First-principles data

An O atom (bonded to 2 In and 1 Ga; 3.16 Å from the defect) at two interstitial H from a split H2 (charge 0; as one H on metal and a hydroxyl; the metals nearest to either H are Zn at 1.6 Å, Ga at 2.4 Å, Zn at 2.5 Å, Ga at 2.6 Å and Zn at 2.7 Å) in amorphous InGaZnO4 of low density (5.53 g/cm³) was studied in HSE06 on r2SCAN geometries (remark: such values missed their lab check; a learned potential made the glass), where its electric quadrupole coupling constant C_Q of the O-17 nucleus equals 5.63 MHz.
An O atom (bonded to 3 In and 1 Zn; 3.78 Å from the defect) at an O vacancy (charge +2; the missing O was bonded to 2 In and 2 Zn; nearest metals Zn at 2.2 Å, In at 2.5 Å, In at 2.6 Å, Zn at 2.7 Å and Zn at 3.1 Å) in amorphous In-Zn oxide (In:Zn = 1:2) was studied in LAK on r2SCAN geometries (remark: such values missed their lab check; a learned potential made the glass), where its electric quadrupole coupling constant C_Q of the O-17 nucleus equals -1.49 MHz.
Within LAK on r2SCAN geometries, an O atom (bonded to 1 In and 2 Ga at 1.83 to 2.43 Å) in amorphous In-Ga oxide (In:Ga = 1:5) (defect-free, quenched sample 6) (remark: such values missed their lab check; a learned potential made the glass) is found to have an electric quadrupole coupling constant C_Q of the O-17 nucleus of 4.14 MHz.
Within LAK on r2SCAN geometries, an O atom (bonded to 1 Ga and 2 Zn; 3.03 Å from the defect) at an O vacancy (charge 0; the missing O was bonded to 4 Zn; nearest metals Zn at 1.6 Å, Zn at 1.8 Å, Zn at 1.9 Å, Zn at 2.6 Å and Ga at 3.5 Å) in a-InGaZnO (In:Ga:Zn = 1:3:6) (remark: such values missed their lab check; a learned potential made the glass) is found to have an electric quadrupole coupling constant C_Q of the O-17 nucleus of 4.45 MHz.
Within LAK on r2SCAN geometries, an O atom (bonded to 2 Ga and 1 Zn; 3.45 Å from the defect) at an O vacancy holding one H (charge -1; as H on metal; the missing O was bonded to 3 Ga; nearest metals Ga at 1.6 Å, Ga at 1.7 Å, Ga at 2.2 Å, Ga at 3.2 Å and Ga at 3.3 Å) in amorphous gallium-zinc oxide (5:1 Ga:Zn) (remark: such values missed their lab check; a learned potential made the glass; metals trap two of the electrons; the sign means little, as η is near 1) is found to have an electric quadrupole coupling constant C_Q of the O-17 nucleus of -4.39 MHz.
An O atom (bonded to 3 In at 2.06 to 2.22 Å) in amorphous indium-zinc oxide (5:1 In:Zn) (defect-free, quenched sample 7) was studied in r2SCAN with semicore states (remark: such values missed their lab check; a learned potential made the glass), where its electric quadrupole coupling constant C_Q of the O-17 nucleus equals 4.38 MHz.
An O atom (bonded to 4 In; 3.80 Å from the defect) at an O vacancy holding one H (charge -1; as H on metal; the missing O was bonded to 4 In; nearest metals In at 1.9 Å, In at 1.9 Å, In at 2.2 Å, In at 2.7 Å and In at 3.9 Å) in amorphous In-Ga-Zn oxide (In:Ga:Zn = 4:1:1) was studied in LAK on r2SCAN geometries (remark: such values missed their lab check; a learned potential made the glass; it may ionize in a larger cell; metals trap two of the electrons, and in HSE06 such forms are almost never as stable as charge +1), where its electric quadrupole coupling constant C_Q of the O-17 nucleus equals 1.63 MHz.
Within LAK on r2SCAN geometries, an O atom (bonded to 3 Ga; 3.94 Å from the defect) at interstitial H (charge -1; as a hydroxyl; nearest metals Ga at 2.5 Å, Ga at 2.6 Å, Ga at 3.1 Å, Ga at 3.1 Å and Ga at 3.2 Å) in amorphous Ga2O3 (remark: such values missed their lab check; a learned potential made the glass; metals trap two of the electrons; includes a lasting rearrangement of the glass) is found to have an electric quadrupole coupling constant C_Q of the O-17 nucleus of 5.40 MHz.
Within HSE06 on r2SCAN geometries, an O atom (bonded to 1 In and 2 Ga; 3.97 Å from the defect) at an O vacancy holding two H (charge +2; as one H on metal and a hydroxyl; the missing O was bonded to 1 In and 2 Ga; nearest metals Ga at 1.9 Å, In at 1.9 Å, Ga at 3.1 Å, Ga at 3.2 Å and Ga at 3.6 Å) in a-InGaZnO (In:Ga:Zn = 2:3:1) (remark: such values missed their lab check; a learned potential made the glass; includes a lasting rearrangement of the glass) is found to have an electric quadrupole coupling constant C_Q of the O-17 nucleus of 4.61 MHz.
An O atom (bonded to 2 In and 1 Ga; 3.97 Å from the defect) at interstitial H (charge +1; as a hydroxyl; nearest metals Ga at 2.5 Å, In at 2.6 Å, Ga at 2.6 Å, In at 2.7 Å and In at 2.9 Å) in amorphous In-Ga oxide (In:Ga = 1:2) was studied in HSE06 on r2SCAN geometries (remark: such values missed their lab check; a learned potential made the glass), where its electric quadrupole coupling constant C_Q of the O-17 nucleus equals 3.74 MHz.
An O atom (bonded to 4 Zn; 3.47 Å from the defect) at an O vacancy (charge 0; the missing O was bonded to 1 Ga and 2 Zn; nearest metals Ga at 1.4 Å, Zn at 1.5 Å, Zn at 2.1 Å, Zn at 3.1 Å and In at 3.5 Å) in amorphous In-Ga-Zn oxide (In:Ga:Zn = 2:1:3) was studied in LAK on r2SCAN geometries (remark: such values missed their lab check; a learned potential made the glass), where its electric quadrupole coupling constant C_Q of the O-17 nucleus equals 3.10 MHz.
Within LAK on r2SCAN geometries, an O atom (bonded to 4 In; 3.61 Å from the defect) at interstitial H (charge -1; as a hydroxyl; nearest metals In at 2.7 Å, In at 2.8 Å, In at 2.8 Å, In at 3.0 Å and In at 3.0 Å) in a-InGaZnO (In:Ga:Zn = 10:1:1) (remark: such values missed their lab check; a learned potential made the glass; metals trap two of the electrons, and in HSE06 such forms are almost never as stable as charge +1; includes a lasting rearrangement of the glass) is found to have an electric quadrupole coupling constant C_Q of the O-17 nucleus of -1.54 MHz.
An O atom (bonded to 2 Ga and 1 Zn; 2.45 Å from the defect) at an O vacancy holding one H (charge +1; as H on metal; the missing O was bonded to 2 Ga and 1 Zn; nearest metals Ga at 1.8 Å, Ga at 1.9 Å, Zn at 2.6 Å, Zn at 2.9 Å and Ga at 3.3 Å) in amorphous gallium-zinc oxide (1:1 Ga:Zn) was studied in HSE06 on r2SCAN geometries (remark: such values missed their lab check; a learned potential made the glass), where its electric quadrupole coupling constant C_Q of the O-17 nucleus equals 5.38 MHz.
Within r2SCAN meta-GGA, an O atom (neighbours Ga at 1.98 Å (which has 4 O), Ga at 2.08 Å (5 O), In at 2.24 Å (5 O), In at 2.29 Å (5 O); 2.19 Å from the defect) at an O vacancy (charge +2; the missing O was bonded to 2 In and 1 Ga; nearest metals In at 2.3 Å, Ga at 2.3 Å, In at 2.4 Å, Ga at 3.2 Å and In at 3.4 Å) in amorphous indium-gallium oxide (3:1 In:Ga) (remark: such values missed their lab check; a learned potential made the glass; includes a lasting rearrangement of the glass) is found to have an electric quadrupole coupling constant C_Q of the O-17 nucleus of -2.48 MHz and an EFG asymmetry parameter η of 0.70.
An O atom (bonded to 2 Ga and 2 Zn; 3.73 Å from the defect) at an O vacancy holding one H (charge +1; as H on metal; the missing O was bonded to 1 Ga and 3 Zn; nearest metals Zn at 1.9 Å, Ga at 2.0 Å, Zn at 2.0 Å, Zn at 2.4 Å and Zn at 3.1 Å) in amorphous gallium-zinc oxide (1:5 Ga:Zn) was studied in HSE06 on r2SCAN geometries (remark: such values missed their lab check; a learned potential made the glass), where its electric quadrupole coupling constant C_Q of the O-17 nucleus equals 4.29 MHz.
Within LAK on r2SCAN geometries, an O atom (bonded to 4 Zn; 3.69 Å from the defect) at an O vacancy holding two H (charge +2; as one H on metal and a hydroxyl; the missing O was bonded to 1 Ga and 3 Zn; nearest metals Ga at 1.7 Å, Zn at 2.3 Å, Zn at 2.8 Å, Zn at 3.0 Å and Zn at 3.4 Å) in amorphous gallium-zinc oxide (1:2 Ga:Zn) (remark: such values missed their lab check; a learned potential made the glass) is found to have an electric quadrupole coupling constant C_Q of the O-17 nucleus of 2.62 MHz.